According to PBEsol on r2SCAN+rVV10 geometries, a slab model of the orthorhombic Pca21 Hf0.5Zr0.5O2 (111) surface (free-standing, 5 cation layers) (polar axis c, Hf and Zr in alternate planes, at -1.5% biaxial strain, with 1 × (OH⁻ added on the positive face and H⁺ added on the negative face) per 44 Å² cell) (remark: not checked against measurements; sensitive to the arrangement of H) has a vacuum level at the polarization's positive face minus that at its negative face of 0.38 eV.